Simulation summary

The (110) facet of rock salt CaTe (8.9 Å thick layer) was studied in DFT-PBEsol, where its average nearest-neighbour interatomic distance equals 3.052 angstrom, its geometric slab thickness excluding atomic radii equals 6.927 angstrom and its shortest nearest-neighbor distance equals 3.019 angstrom.
Within MACE-MPA-0 (machine-learned potential), the (001) facet of MnAs (space group Pnma) (11.9 Å thick layer) is found to have a specific surface energy of 0.98 J/m^2.
A neutral missing As atom (next to 3 Al and 1 Ga) in ordered Ga0.2Al0.8As (space group Imm2) (supercell size: 30 atoms, reference: pure elements) was studied in DFT (LDA), where its ΔE_f equals 3.81 eV.
Within r²SCAN+D3(BJ), the neutral Li interstitial in ordered AlP0.5As0.5 (space group R3m) (supercell size: 28 atoms, reference: pure elements) (remark: doubtful: it includes the strain energy of another functional's geometry) is found to have a ΔE_f of 0.41 eV.
Within PET-MAD-S 1.6+D3(BJ) (machine-learned potential), a 2D slab of ordered GaTe0.5Se0.5 (space group P63mc) (layer count 1) is found to have a cleavage energy E_cl of 0.29 J/m^2.
A Co-for-Cu substitution in RuCuAl2 (space group Cmme) (1 in every 8 substituted) was studied in DFT-PBEsol, where its density of states within about 0.4 eV of the Fermi energy equals 0.537 states/eV per atom, its spin polarization P close to the Fermi level equals -10.31 %, its total spin magnetic moment of the cell equals 1.26 μB and its maximum local spin moment equals 1.033 μB.
Within MACE-MPA-0 (machine-learned potential), a Nb-for-vanadium substitution in cubic V3Si (1 in every 24 substituted) is found to have a ΔE_sub of 0.39 eV.
A neutral N vacancy (site 3 of 3) in Ti3HfCN3 (space group R3m) (32-atom cell) was studied in DFT-r2SCAN, where its density of states within about 0.4 eV of the Fermi energy equals 0.359 states/eV per atom.
As measured, Al (Fm-3m) has a mean surface energy of 0.98 J/m² (crystal-vapor). The (0001) surface of dhcp Al (space group P63/mmc) (16.5 Å film) was studied in PET-OMAD-S (machine-learned potential), where its specific surface energy equals 0.97 J/m^2.
Within DFT-PBEsol, a Bi-for-Si substitution (site 2 of 2) in SiO2 (space group I-4m2) (10% Bi doping) is found to have a total spin magnetic moment of the cell of 1 μB and a maximum local spin moment of 0.182 μB.
Within PBE+D3(BJ), ordered W0.5Mo0.5SSe (space group P-6m2) is found to have an a-axis length of 3.213 angstrom and a c-axis length of 12.40 angstrom.
Within DFT-PBE, a neutral Ru antisite on the W site in WRu (space group P-6m2) (calculated in a cell of 36 atoms) is found to have a density of states within about 0.4 eV of the Fermi energy of 0.836 states/eV per atom.
PbCdSeTe (space group R3m) was studied in PET-OMat-S (machine-learned potential), where its average volume per atom equals 29.3 Å3/atom.
Within DFT-PBEsol, the (110) facet of ZrTaC2 (space group P4/mmm) (4.6 Å thick layer) is found to have a workfunction of 3.13 eV.
Within DFT-HSE06, the (010) facet of ordered GeSe0.5Te0.5 (space group Cm) (6.1 Å thick layer) is found to have an ionization energy of 5.35 eV.
The (100) facet of MnCoSi (space group Pnma) (11.2 Å thick layer) was studied in BLYP, where its workfunction equals 3.37 eV.
Within Stillinger-Weber (force field), CdHgZnS3 (space group P3m1) is found to have an elastic constant C44 of 27.25 GPa.
Within DFT (LDA), a 2D slab of ordered WSe1.75S0.25 (space group R3m) (layer count 1) (remark: doubtful) is found to have an EA of 3.89 eV.
Mg2ZnCd2O5 (space group Cm) was studied in MACE-MPA-0 (machine-learned potential), where its average volume per atom equals 14.0 Å3/atom.
ordered Cd0.2Zn0.8S0.2Se0.8 (space group Imm2) was studied in HSE06@PBE, where its calculated bandgap equals 2.05 eV.
Within DFT (LDA), a Pt-for-Co substitution in TiMoCo (space group Ima2) (1 in every 8 substituted) (remark: doubtful: it includes the strain energy of another functional's geometry) is found to have a ΔE_sub of -0.29 eV.
Within PET-OMat-S+D3(BJ) (machine-learned potential), the (11-20) facet of SnGe4Si (space group P3m1) (slab thickness 6.2 Å, H-passivated) is found to have an excess energy per unit surface area vs. the bulk and free H2 molecules of 0.337 J/m^2.
Within r²SCAN+D3(BJ), a neutral missing Mo atom (site 3 of 3) in Mo3ReS8 (space group Pmm2) (calculated in a cell of 24 atoms) is found to have a mean outward relaxation of the nearest neighbours around the defect of -0.002 angstrom and a max. displacement of host atoms of 0.067 angstrom.
Hg3S2Se (space group C2) was studied in PBE+D3(BJ), where its calculated largest E_g near the Fermi energy equals 0.881 eV and its calculated gap between the highest occupied and lowest unoccupied levels equals 0.881 eV.